{"compound": "rhombohedral C7Ta3Ti2V2", "space_group": "R-3m, rhombohedral", "system": "F(C) (next to 6 Ta), x_F = 4.76%", "method": "DFT (r2SCAN)", "lattice constant a [Å]": 3.101, "lattice constant c [Å]": 52.36, "mean distance from the doped site to its 6 nearest neighbours [Å]": 2.431, "change in volume per atom [%]": 1.410}
{"compound": "Ti4C2O", "space_group": "C2/m", "method": "DFT (r2SCAN)", "lattice constant a [Å]": 11.26, "lattice constant b [Å]": 3.018, "lattice constant c [Å]": 5.234, "density [g/cm³]": 4.849, "mean distance to the nearest neighbour [Å]": 2.079, "β of the conventional cell [°]": 117.0}
{"compound": "Cu3AsS4", "space_group": "I-42m", "system": "Li substituting for As, 1 in 4", "method": "DFT (r2SCAN)", "lattice constant a [Å]": 5.231, "lattice constant c [Å]": 10.57, "mean distance from the doped site to its 4 nearest neighbours [Å]": 2.337, "change in volume per atom [%]": -0.196}
{"compound": "Sn3GeSi8", "space_group": "P3m1", "method": "DFT (r2SCAN)", "lattice constant a [Å]": 4.057, "lattice constant c [Å]": 19.97}
{"compound": "tetragonal AlCo2Mn", "space_group": "P4/mmm, tetragonal", "method": "DFT (PBEsol)", "lattice constant a [Å]": 3.958, "lattice constant c [Å]": 2.842}
{"compound": "monoclinic Ir2NiSi2", "space_group": "C2/m, monoclinic", "method": "DFT (r2SCAN)", "lattice constant a [Å]": 6.804, "lattice constant b [Å]": 3.938, "lattice constant c [Å]": 5.001, "density [g/cm³]": 12.38, "mean distance to the nearest neighbour [Å]": 2.382, "mean distance from Ni to its 6 nearest neighbours [Å]": 2.450}
{"compound": "4H-Ag", "system": "Fe(Ag) (site 1 of 2), 1/36 substitution", "method": "DFT (PBEsol)", "remark": "doubtful: the k-mesh, or the interpolation on it, may be too coarse", "lattice constant a [Å]": 2.849, "lattice constant c [Å]": 9.416}
{"compound": "orthorhombic Au2BaGaSi", "space_group": "Cmme, orthorhombic", "system": "Ni(Au) (4-fold site), 1/12 substitution", "method": "DFT (r2SCAN)", "lattice constant a [Å]": 6.438, "lattice constant b [Å]": 6.429, "lattice constant c [Å]": 10.46, "mean distance from the doped site to its 4 nearest neighbours [Å]": 2.393, "change in volume per atom [%]": -1.293}
{"compound": "A15 Nb3Pt", "space_group": "Pm-3n", "system": "Zr substituting for Pt, 1 in 8", "method": "DFT (r2SCAN)", "lattice constant a [Å]": 5.193, "mean distance from the doped site to its 12 nearest neighbours [Å]": 2.943, "change in volume per atom [%]": 1.455}
{"compound": "tetragonal Fe2IrZr3", "space_group": "P4/mmm, tetragonal", "system": "Ag(Ir), 1/4 substitution", "method": "DFT (PBEsol)", "lattice constant a [Å]": 3.177, "lattice constant c [Å]": 9.646, "mean distance from the doped site to its 8 nearest neighbours [Å]": 2.846, "change in volume per atom [%]": 0.754}
{"compound": "monoclinic CuF6Zr", "space_group": "C2/m, monoclinic", "method": "DFT (r2SCAN)", "lattice constant a [Å]": 7.776, "lattice constant b [Å]": 7.911, "lattice constant c [Å]": 5.618, "density [g/cm³]": 3.519, "mean distance to the nearest neighbour [Å]": 1.944, "β of the conventional cell [°]": 132.8}
{"compound": "rhombohedral Au2Ba3In7", "space_group": "R-3m, rhombohedral", "method": "DFT (r2SCAN)", "lattice constant a [Å]": 6.339, "lattice constant c [Å]": 29.32, "density [g/cm³]": 7.858, "mean distance to the nearest neighbour [Å]": 3.098, "shortest distance between two atoms [Å]": 2.854}